Simulation summary

According to r2SCAN+rVV10, TbNdK2Se4 (P2/m) has a splitting of the top two valence bands of 0.00 eV.

According to r2SCAN+U, Os2CoBa4O12 (R-3m) has a plasma energy of 0.61 eV, an rms electron group velocity at EF of 0.91 ×10⁵ m/s, a resistivity–mean free path product (ρλ) of 130 ×10⁻¹⁶ Ω m², a minimum plasma frequency of 0.59 eV, a Drude plasma energy (maximum over directions) of 0.66 eV and a ρλ product along the best axis of 114 ×10⁻¹⁶ Ω m².

According to r2SCAN, ErNiSn (Pnma) has a mean Er Bader volume of 16.3 Å^3, a mean Ni Bader volume of 18.0 Å^3 and a mean Sn Bader volume of 24.7 Å^3.

According to r2SCAN, TbLiSe2 (R-3m) has an average volume per atom of 23.3 A^3/atom.